First-principles data

When the gas-phase dissociative ionization e⁻ + MnMe(CO)4 → Mn(CO)4⁺ + CH3 + 2 e⁻ is calculated with B2GP-PLYP-D3(BJ)//ωB97X-D3(BJ) (remark: not checked against measurements; a ground state's spin is unsure), the thermochemical threshold energy at 0 K is 10.29 eV.
We ran transition-state theory on CCSD(T)//PBE0-D3(BJ) on the gas-phase reaction SiMe(OMe)3 + HF → SiMeF(OMe)2 + MeOH (remark: not checked against measurements; the barrier from the reactants' complex may be much higher) and found that its log10 of the rate per molecule in s⁻¹ under 100 Pa of the co-reactant (200 °C) is -5.0, its log10 of the rate per molecule in s⁻¹ under 100 Pa of the co-reactant (300 °C) is -3.7 and its log10 of the rate per molecule in s⁻¹ under 100 Pa of the co-reactant (400 °C) is -2.9.